Simulation summary

| compound | case | functional | remark | quadrupole coupling C_Q of ¹⁷O [MHz] |
|---|---|---|---|---|
| reduced-density amorphous InGaZnO₄ (ρ = 4.75 g cm⁻³) | O atom (bonded to 1 In, 1 Ga and 1 Zn; 2.95 Å from the defect) at an O vacancy (charge 0; the missing O was bonded to 1 In, 1 Ga and 1 Zn; nearest metals In at 1.5 Å, Zn at 1.7 Å, Ga at 2.7 Å, Zn at 2.9 Å and Zn at 3.5 Å) | HSE06 on r2SCAN geometries | such values missed their lab check; a learned potential made the glass; includes a lasting rearrangement of the glass | 4.16 |